Calculated properties

[Al(SO4)(H2O)5]+ in aqueous media (octahedral, singlet, ligand bound by 1 sulfuryl O; ligand, in any protonation state: sulfate) was studied in B3LYP-D4/C-PCM with no outer waters, where its bond length from Al to the ligand's sulfuryl O equals 1.842 Å, its shortest bond length from Al to water equals 1.913 Å and its longest bond length from Al to water equals 1.929 Å.
[Al(H2NSO3)(H2O)5]2+ (solvent: water) (octahedral, singlet, ligand bound by 1 sulfuryl O; ligand, in any protonation state: sulfamate) was studied in B3LYP-D4/C-PCM with no outer waters, where its bond length from Al to the ligand's sulfuryl O equals 1.878 Å, its shortest bond length from Al to water equals 1.906 Å and its longest bond length from Al to water equals 1.918 Å.